Compound & Symmetry & Method & Result \\
\hline
BiAuO₃ & No. 62 & r2SCAN+rVV10 & Bi 6s orbital occupancy per atom 1.8; centroid of the occupied Bi 6s PDOS (E_VBM = 0) -8.45 eV; Bi 6p orbital occupancy per atom 1.3; centroid of the occupied Bi 6p PDOS (E_VBM = 0) -3.70 eV; Au 5d orbital occupancy per atom 8.8; centroid of the occupied Au 5d PDOS (E_VBM = 0) -4.38 eV \\
Y8SiSe3S4 & R-3m & r²SCAN & Y 4d orbital occupancy per atom 2.1; Si 3p orbital occupancy per atom 3.2; DOS-weighted average of E − E_F over occupied Si 3p states -2.25 eV; Se 4p orbital occupancy per atom 4.6; DOS-weighted average of E − E_F over occupied Se 4p states -4.96 eV; S 3p orbital occupancy per atom 4.6 \\
La₂Ni₂Sn & No. 15 & r²SCAN & Sn 5s orbital occupancy per atom 1.3; DOS-weighted average of E − E_F over occupied Sn 5s states -7.76 eV; Sn 5p orbital occupancy per atom 2.9; DOS-weighted average of E − E_F over occupied Sn 5p states -2.50 eV \\
RbAgHgBr₅ & No. 15 & r2SCAN+rVV10 & Br 4p orbital occupancy per atom 5.5; DOS-weighted average of E − E_F over occupied Br 4p states -1.90 eV \\
Ba₃Pt₂In & No. 14 & r²SCAN & Ba 5p orbital occupancy per atom 6.0; DOS-weighted average of E − E_F over occupied Ba 5p states -14.16 eV; Pt 5d orbital occupancy per atom 9.4; DOS-weighted average of E − E_F over occupied Pt 5d states -2.95 eV; In 5s orbital occupancy per atom 1.5; DOS-weighted average of E − E_F over occupied In 5s states -5.53 eV \\
Ti5FeSn3 & Pbcm & r²SCAN & Sn 5p orbital occupancy per atom 3.2; DOS-weighted average of E − E_F over occupied Sn 5p states -2.95 eV \\
Cs₂PdH₂ & No. 58 & r2SCAN+rVV10 & Cs 5p orbital occupancy per atom 6.0; centroid of the occupied Cs 5p PDOS (E_VBM = 0) -8.78 eV; Pd 4d orbital occupancy per atom 9.6; centroid of the occupied Pd 4d PDOS (E_VBM = 0) -0.75 eV; H 1s orbital occupancy per atom 1.4; centroid of the occupied H 1s PDOS (E_VBM = 0) -2.38 eV \\
MgHf₃Fe₈ & No. 160 & r²SCAN & Hf 5d orbital occupancy per atom 3.3; DOS-weighted average of E − E_F over occupied Hf 5d states -2.26 eV; Fe 3d orbital occupancy per atom 6.8; DOS-weighted average of E − E_F over occupied Fe 3d states -2.28 eV \\
Ba₂Pd₂SbAs & No. 187 & r2SCAN+rVV10 & Ba 5p orbital occupancy per atom 6.0; DOS-weighted average of E − E_F over occupied Ba 5p states -13.10 eV; Pd 4d orbital occupancy per atom 9.4; DOS-weighted average of E − E_F over occupied Pd 4d states -2.57 eV; Sb 5s orbital occupancy per atom 1.7; DOS-weighted average of E − E_F over occupied Sb 5s states -9.12 eV \\
soddyite (U₂SiO₈·2H₂O) & - & r²SCAN & Si 3p orbital occupancy per atom 0.8; centroid of the occupied Si 3p PDOS (E_VBM = 0) -3.96 eV; O 2p orbital occupancy per atom 4.7; centroid of the occupied O 2p PDOS (E_VBM = 0) -2.66 eV \\
Ba₂ZnGa₃ & No. 69 & r²SCAN & Ga 4p orbital occupancy per atom 2.8; DOS-weighted average of E − E_F over occupied Ga 4p states -1.86 eV \\
LaInGe₂ & No. 105 & r²SCAN & La 5d orbital occupancy per atom 2.2; DOS-weighted average of E − E_F over occupied La 5d states -2.60 eV; La 4f orbital occupancy per atom 0.2; DOS-weighted average of E − E_F over occupied La 4f states -1.56 eV; In 5s orbital occupancy per atom 1.2; DOS-weighted average of E − E_F over occupied In 5s states -5.01 eV \\
CsK2CuF6 & P21/c & r²SCAN & F 2p orbital occupancy per atom 5.7; centroid of the occupied F 2p PDOS (E_VBM = 0) -1.59 eV \\
Ba₃Pt₂Ag₃ & No. 63 & r²SCAN & Ba 5p orbital occupancy per atom 6.0; DOS-weighted average of E − E_F over occupied Ba 5p states -13.82 eV; Pt 5d orbital occupancy per atom 9.5; DOS-weighted average of E − E_F over occupied Pt 5d states -2.26 eV; Ag 4d orbital occupancy per atom 9.9; DOS-weighted average of E − E_F over occupied Ag 4d states -4.82 eV \\
rhombohedral antimony triiodide & - & r2SCAN+rVV10 & Sb 5s orbital occupancy per atom 2.0; centroid of the occupied Sb 5s PDOS (E_VBM = 0) -8.10 eV; Sb 5p orbital occupancy per atom 2.4; I 5p orbital occupancy per atom 5.2; centroid of the occupied I 5p PDOS (E_VBM = 0) -1.75 eV \\
SrAl₂Si₂ & No. 164 & r²SCAN & Al 3p orbital occupancy per atom 2.0; DOS-weighted average of E − E_F over occupied Al 3p states -4.38 eV; Si 3p orbital occupancy per atom 3.5; DOS-weighted average of E − E_F over occupied Si 3p states -2.61 eV \\
La₄Pd₉Al₂₄ & No. 2 & r²SCAN & La 5d orbital occupancy per atom 2.6; DOS-weighted average of E − E_F over occupied La 5d states -2.32 eV; La 4f orbital occupancy per atom 0.1; DOS-weighted average of E − E_F over occupied La 4f states -1.89 eV; Pd 4d orbital occupancy per atom 9.2; DOS-weighted average of E − E_F over occupied Pd 4d states -4.20 eV \\
Mg₅ZnGa₂ & No. 194 & r²SCAN & Zn 3d orbital occupancy per atom 10; DOS-weighted average of E − E_F over occupied Zn 3d states -7.99 eV; Ga 4s orbital occupancy per atom 1.6; DOS-weighted average of E − E_F over occupied Ga 4s states -6.71 eV; Ga 4p orbital occupancy per atom 3.9; DOS-weighted average of E − E_F over occupied Ga 4p states -2.53 eV \\
USnN & No. 129 & r²SCAN & U 6d orbital occupancy per atom 2.0; DOS-weighted average of E − E_F over occupied U 6d states -3.92 eV; U 5f orbital occupancy per atom 2.8; DOS-weighted average of E − E_F over occupied U 5f states -1.28 eV; Sn 5s orbital occupancy per atom 1.4; DOS-weighted average of E − E_F over occupied Sn 5s states -6.94 eV \\
C₉H₁₀O₄ & No. 1 & r2SCAN+rVV10 & C 2p orbital occupancy per atom 2.7; centroid of the occupied C 2p PDOS (E_VBM = 0) -5.22 eV; H 1s orbital occupancy per atom 0.6; centroid of the occupied H 1s PDOS (E_VBM = 0) -6.02 eV; O 2p orbital occupancy per atom 4.6; centroid of the occupied O 2p PDOS (E_VBM = 0) -4.48 eV \\
GaMoO₃ & No. 15 & r2SCAN+U & O 2p orbital occupancy per atom 5.0; centroid of the occupied O 2p PDOS (E_VBM = 0) -4.15 eV \\
KU(PO4)2 & R-3 & r2SCAN+U & K 3p orbital occupancy per atom 6.0; centroid of the occupied K 3p PDOS (E_VBM = 0) -10.99 eV; U 6d orbital occupancy per atom 1.5; centroid of the occupied U 6d PDOS (E_VBM = 0) -4.51 eV; U 5f orbital occupancy per atom 2.5; centroid of the occupied U 5f PDOS (E_VBM = 0) -1.47 eV \\
In₈Bi & No. 139 & r²SCAN & In 5s orbital occupancy per atom 1.3; DOS-weighted average of E − E_F over occupied In 5s states -4.53 eV; In 5p orbital occupancy per atom 1.7; DOS-weighted average of E − E_F over occupied In 5p states -3.53 eV; Bi 6s orbital occupancy per atom 1.8; DOS-weighted average of E − E_F over occupied Bi 6s states -10.68 eV \\
LaSb₃ & No. 12 & r2SCAN+rVV10 & Sb 5p orbital occupancy per atom 3.3; DOS-weighted average of E − E_F over occupied Sb 5p states -3.01 eV \\